DFT results

## monoclinic Ta2Co7 (C2/m)
PBEsol results
remark: doubtful: it relaxed to a cell whose proportions differ from the given one's by over 8%
lowest optical phonon at the zone centre (negative if imaginary): 85.52 cm⁻¹